DFT results

We ran PW91 on a (110)-oriented TaVC2 surface in P4/mmm (film thickness 6.5 Å) and found that its electron work function is 3.79 eV.
When a (001)-oriented W2MoSiGe5 surface in C2 (film thickness 20.2 Å) is calculated with PBEsol, the electron work function is 4.46 eV.